transition-state theory on RPBE with r2SCAN+rVV10's prefactor predicts that a single Ir atom adsorbed on Au(100) (remark: the same calculation in r2SCAN+rVV10 missed its lab check on barriers; the adatom is metastable, as it's lower once it enters or rearranges the surface; functionals disagree on its spin; the prefactor is assumed, and may be tenfold off; only a scale, as the barrier is under 3 kT) has a kex per path, adatom ↔ surface atom (T = 25 °C) of 2.9e+11 s⁻¹, a kex per path, adatom ↔ surface atom (T = 100 °C) of 4.8e+11 s⁻¹, a kex per path, adatom ↔ surface atom (T = 250 °C) of 8.5e+11 s⁻¹ and a kex per path, adatom ↔ surface atom (T = 400 °C) of 1.2e+12 s⁻¹. DFT-r2SCAN predicts that a Ga atom (bonded to 4 O; 3.76 Å from the defect) at interstitial H (charge +1; as a hydroxyl; nearest metals Zn at 2.4 Å, Ga at 2.5 Å, Zn at 2.6 Å, Ga at 2.6 Å and Zn at 2.8 Å) in amorphous Ga-Zn oxide (Ga:Zn = 1:5) (remark: not checked against measurements; a learned potential made the glass; without the cell's charged background, about 0.2 eV higher per unit of positive charge; with the core hole its sign may differ) has an initial-state chemical shift of the Ga 1s binding energy from its mean in the defect-free film of 0.29 eV and an initial-state Ga 1s core-level binding energy shift relative to the same atom in the defect-free structure of 0.08 eV. DFT-r2SCAN predicts that an O atom (bonded to 2 In and 1 Ga; 3.75 Å from the defect) at an O vacancy (charge +2; the missing O was bonded to 3 In; nearest metals In at 2.0 Å, In at 2.3 Å, In at 2.4 Å, Ga at 3.1 Å and Ga at 3.4 Å) in In-Ga-Zn oxide (amorphous, 3:2:1 metal atomic ratio) (remark: such values missed their lab check; a learned potential made the glass) has a NQCC C_Q for ¹⁷O of 5.13 MHz and a quadrupole asymmetry parameter η of 0.40. PBEsol ΔSCF on r2SCAN+rVV10 geometries predicts that an F atom (in C5HF6O2; bonded to C; one of 6 alike) of reacted hexafluoroacetylacetone (enol) (split into C5HF6O2 (on Ti) and H (on O)) on clean rutile TiO₂(110) surface (surface coverage 0.87 nm⁻²) (remark: not checked against measurements; other products may be lower) has a core-level F 1s binding-energy shift relative to F bonded to C in gaseous Hhfac, a mean over 6 such atoms of -0.88 eV. r2SCAN ΔSCF predicts that a complex of oxygen-site carbon and hafnium-site lanthanum in monoclinic HfO₂ (charge -1, on the O site with 4 Hf at 2.14 to 2.25 Å, atom: O with 2 Hf at 1.98 to 2.08 Å and 1 La at 2.30 Å, 2.3 Å from the defect) (remark: such values missed their lab check) has an O 1s XPS chemical shift vs. the equivalent site in the defect-free crystal of -0.72 eV, an O 1s binding energy minus its site-averaged value in the defect-free lattice of -0.96 eV, an O 1s initial-state CLS vs. the equivalent site in defect-free bulk of -0.67 eV and a core-hole screening component of the oxygen 1s XPS chemical shift vs. the same crystallographic site in the defect-free crystal of -0.05 eV. binary-encounter-Bethe (BEB) theory on G0W0 levels//ωB97X-D3(BJ) predicts that gaseous GeEt2 (name: diethylgermanium) (remark: not checked against measurements) has a peak position of the electron-impact ionization cross section of 66 eV. PBEsol ΔSCF on r2SCAN geometries gives a complex of gallium-site cadmium and a phosphorus vacancy in GaP (charge +2, atom: P with 3 Ga at 2.32 to 2.36 Å and 1 Cd at 2.45 Å, 2.4 Å from the defect) (remark: such values missed their lab check, which had only other elements; one k-point can split like atoms by about 0.3 eV) a P 2p core-electron binding energy shift (ΔCEBE) relative to the pristine lattice of 0.18 eV. harmonic transition-state theory on r2SCAN+rVV10//rev-vdW-DF2 predicts that the reaction Si₂H₆* → 2 SiH₃* on Si-terminated NiSi₂(111) precovered with 5.2 CH₂CHCH₂ per nm² (slab area 1.15 × 10⁻¹⁴ cm² per cell) (remark: the same calculation in rev-vdW-DF2 missed its lab check on clean surfaces' barriers; the surface itself rearranges; the layer rearranges into a lower form than its reference; the layer has a lower arrangement that the search missed; counts from the reactant's rearranged layer; the search may have missed a lower arrangement of the layer; no saddle, and the path may rise further) has a log₁₀ of the forward rate constant kf (s⁻¹) at 200 °C of -16.2, a log₁₀ of the forward rate constant kf (s⁻¹) at 300 °C of -10.8 and a log₁₀ of the forward rate constant kf (s⁻¹) at 400 °C of -7.0. LAK on r2SCAN geometries predicts that a Zn atom (bonded to 4 O; 3.94 Å from the defect) at an O vacancy holding one H (charge -1; as H on metal; the missing O was bonded to 4 Zn; nearest metals Zn at 1.8 Å, Zn at 1.8 Å, Zn at 2.0 Å, Zn at 2.2 Å and Ga at 3.1 Å) in amorphous Ga-Zn oxide (Ga:Zn = 1:2) (remark: such values missed their lab check; a learned potential made the glass; it may ionize in a larger cell; metals trap two of the electrons, and in HSE06 such forms are almost never as stable as charge +1) has a ⁶⁷Zn quadrupole coupling C_Q (eQV_zz/h) of -18.5 MHz. HSE06-D3(BJ)//r2SCAN+rVV10 with a ωB97M-V cluster correction gives the etch step (*Ge)2(*GeH)Ge• + C2F6(g) → (*Ge)2(*GeH)GeF + CF3(CF2)(g) (the dangling bond taking F from C2F6) on (100) germanium with a 2×1 dimer reconstruction and every dimer atom singly H-terminated (simulation box with 1.28 nm² in-plane area) (remark: r2SCAN+rVV10 missed its lab check on barriers; semilocal DFT tends to lower or remove radicals' barriers) an E(TS) − E(adsorbed reactants) of 1.75 eV, an E(TS) − E(separated reactants) of 1.54 eV, an Ea,rev (from adsorbed products) of 1.18 eV and a ΔE_overall (maximum of later-state minus earlier-state energy, incl. desorption) of 1.75 eV. r2SCAN on r2SCAN+rVV10 geometries gives an F atom (bonded to Ta, and to Si of the surface; one of 2 alike) of intact adsorbed TaF5 on adsorbate-free (111) surface of CoSi₂ with Si/Co/Si as its top three atomic layers (surface coverage 0.91 nm⁻²) (remark: partly dissociated, with a bond stretched by over 18%) a ground-state QTAIM charge of F of -0.86 e, a final-state partial charge on F from Bader analysis, including the charge of the core hole of -0.11 e and a screening electrons gained by the adsorbate with the core hole (Bader count, which overstates charge transfer) of 0.41. RPBE//rev-vdW-DF2 gives the bond-breaking step H₂O* → OH* + H* on chlorine-precovered ruthenium (0001), 6.9 Cl nm⁻² (slab area 1.02 × 10⁻¹⁴ cm² per cell) an ETS − EIS, with the adsorbed reactant as initial state of 1.45 eV, a reverse activation barrier from the separately adsorbed products of 0.65 eV, a transition-state energy referenced to the vapour-phase reactant of 1.28 eV and a transition-state destabilisation relative to the clean surface, both energies referenced to the gas (positive = less stable) of 0.57 eV. HSE06 on r2SCAN geometries gives a Ga atom (bonded to 4 O at 1.82 to 1.90 Å) (the lower in coupling of 2 such) in In-Ga-Zn oxide (amorphous, 2:1:3 metal atomic ratio) (non-defective cell, melt-quench realization 7) (remark: such values missed their lab check; a learned potential made the glass) a ⁷¹Ga NMR quadrupolar coupling parameter C_Q of -15.0 MHz. r2SCAN+rVV10 predicts that WF₆ on β-Si₃N₄(0001) with 6.0 Cl and 6.0 NH per nm² (coverage 0.67 per nm², reacted: split into WF5Cl (with Cl from the surface, unbound) and F (on Si), 1 W-F bond opened) (remark: not checked against measurements; other products may be lower) has a reactive adsorption energy from the gas (negative if exothermic) of -0.70 eV. LAK on r2SCAN geometries gives an O atom (bonded to 1 In and 2 Ga; 2.96 Å from the defect) at interstitial H (charge -1; as a hydroxyl; nearest metals Ga at 2.4 Å, In at 2.7 Å, In at 2.8 Å, Ga at 2.8 Å and In at 3.0 Å) in amorphous indium-gallium oxide (2:1 In:Ga) (remark: such values missed their lab check; a learned potential made the glass; it may ionize in a larger cell; metals trap two of the electrons, and in HSE06 such forms are almost never as stable as charge +1) a NQCC C_Q for ¹⁷O of 4.91 MHz. optB88-vdW//rev-vdW-DF2 gives the H-elimination step cyclo[C(CHCH₂)CHCHCHCH]* → cyclo[C(CHCH)CHCHCHCH]* + H* on a RuAl(110) slab with Al/Ru termination (remark: not checked against measurements) a ΔrE for separately adsorbed species of -0.18 eV. collision-limit rate theory on CCSD(T)//ωB97X-D3(BJ) predicts that the vapor-phase ligand metathesis of WH₃(O)F with AlH₃ giving WH₄(O) and AlH₂F (remark: not checked against measurements; no saddle was found, and the real rate may be far lower; the pair may be trapped as a complex) has a log10 rate constant (upper bound, cm3 molecule-1 s-1, 100 °C, high-P limit) of -9.7, a log10 rate constant (upper bound, cm3 molecule-1 s-1, 200 °C, high-P limit) of -9.5, a log10 rate constant (upper bound, cm3 molecule-1 s-1, 300 °C, high-P limit) of -9.5 and a log10 rate constant (upper bound, cm3 molecule-1 s-1, 400 °C, high-P limit) of -9.4. r2SCAN+rVV10 predicts that polar o-Hf₀.₅Zr₀.₅O₂ with 3.12% of the cations replaced by Sr and 1.56% of the O sites left vacant as compensation ((001) layer under equibiaxial strain of +2%, one Zr₁₆Hf₁₅SrO₆₃ special quasi-random cell, domain-wall-free switching through Pbcm with oxygen displaced across the cation layers) (remark: this method missed its lab check; real films switch at far lower fields) has an intrinsic coercive field for forward switching, from the steepest slope of the energy path of 16.0 MV/cm and an intrinsic coercive field for backward switching, from the steepest slope of the energy path of 16.0 MV/cm. B3LYP-D4/C-PCM gives the second intermediate along the pathway by which H₃PO₄ breaks the Zr–O bond of Zr(OH)₃-OZr(OH)₃ (a cluster representing ZrO₂) in water (4 further explicit waters, etchant at 1 mol/L, a path on which the metal first binds the new group; at this point: with the bond whole and a new group other than water on the metal) a r(Zr–O_leaving) of 2.379 Å. RPBE//rev-vdW-DF2 predicts that the reaction Rh(CH2CHCH2)(CO)2* → Rh(CH2CCH2)(CO)2* + H* on Si-terminated MnP-type RhSi(011) (axes b < a < c) precovered with 3.8 CH2CHCH2 per nm² (1.58 nm² cell) (remark: the layer has a lower arrangement that the search missed; the surface itself rearranges; the barrier may be too low, as DFT didn't follow the whole path) has a transition-state destabilisation relative to the clean surface, both energies referenced to the gas (positive = less stable) of 1.77 eV. optB88-vdW//rev-vdW-DF2 gives CH₂CH* dissociation into CH₂* and CH* on the Hf/N-terminated HfN(100) surface (remark: not checked against measurements) a ΔrE for separately adsorbed species of 1.18 eV. RPBE on r2SCAN geometries predicts that the recoil ejection of N from the surface of freestanding monolayer h-BN (4.06 nm² slab at 0 K, outermost N launched along the outward normal, 3 bonds to substrate B) (remark: not checked against measurements) has an unrelaxed binding energy of N (cost of removal as a neutral atom, all atoms fixed) of 12.57 eV. optB88-vdW//rev-vdW-DF2 predicts that the reaction NiCl* → Ni* + Cl* on Ni-terminated δ-Ni2Si(100) (axes b < a < c) precovered with 15.3 Si per nm² (slab area 1.05 × 10⁻¹⁴ cm² per cell) (remark: the same calculation in rev-vdW-DF2 missed its lab check on clean surfaces' barriers; the barrier may be far too high, as the path may not begin at the reactant's lowest pose) has a reverse activation barrier from the separately adsorbed products of 0.80 eV and a transition-state destabilisation relative to the clean surface, both energies referenced to the gas (positive = less stable) of 0.24 eV. optB86b-vdW on r2SCAN geometries predicts that Ga on C's site in MoC (P-6m2) (rich limits set by the pure elements or spontaneous vacancies, ignoring other compounds) (remark: not checked against measurements) has a solution energy of Ga under Mo-rich conditions, relative to bulk Ga of 4.38 eV and a solution energy of Ga under C-rich conditions, relative to bulk Ga of 4.83 eV.